DFT results

r2SCAN ΔSCF on r2SCAN+rVV10 geometries gives a surface Zr atom (bonded to 6 O, and to O of the adsorbate; 1.3 Å below the adsorbate-free surface's top heavy atom) beside intact adsorbed MeSO3H on hydroxylated monoclinic ZrO2(-111), with 4.5 bridging OH per nm² (coverage 0.75 per nm²) (remark: its lab check passed, but had no case like this; its calibration, in a metal, may not carry over; at best metastable, as a reacted form is lower; a bond of the surface opens; less sure for a transition metal in a compound) an E_B(Zr 3d5/2) (adsorbate-free surface E_vac = 0, calibrated to one experimental line) of 186.49 eV.